- Cu2SbAsS8 [#5], in the Cu2SbPS8 lattice: r²SCAN+D3(BJ) calculated minimum direct energy gap 1.132 eV
- Ba2CaZn3O3S3 [R3]: HSE density 4.526 g/cc, ⟨dNN⟩ 2.160 Å, a-axis length 6.816 Å, c-axis length 17.92 Å, average distance from Ba to its 3 nearest neighbors 2.526 Å, average distance from Ca to its 3 nearest neighbors 2.236 Å
- SrPt3Si2 [#191]: GGA-PBEsol formation enthalpy -0.9 eV per atom
- aluminum diboride [#191], uniaxial [0001] strain of -1%: r²SCAN DOS near EF (about ±0.2 eV) 0.113 states/eV per atom, energy difference ΔE with respect to the unstrained lattice 1.307 meV per atom, applied uniaxial stress (σ > 0 for tension) -5.127 GPa
- Ga2PSb [#160]: M11-L calculated band gap 0.0 eV
- Cs2KRuH6 [Fm-3m]: HSE (remark: doubtful: the run may have ended in a false, metastable or unconverged electronic or spin state) DOS near EF (about ±0.2 eV) 0.745 states/eV per atom, spin polarisation near the Fermi level -100 %
- LaAu2Al [#166]: HSE elastic-constant Debye temperature TD 185.2 K
- Ca2SnTe3 [#71], under uniaxial strain of +2% in the [010] direction, other dimensions fixed: GGA-PBEsol calculated band gap 1.1 eV